Simulation summary

formula  space group  method  result
BeGe20Si10N40  Pm  r2SCAN  shear modulus 103 GPa; Young's modulus 266 GPa
Sc2V6O9  C2/m  HSE06  calculated band gap 2.50 eV
Ag2CdSnSe4  I-4  r2SCAN+rVV10  volume 27.6 Å³/atom
PdCu8Ba7Si16O48  Cm  HSE06  calculated band gap 3.21 eV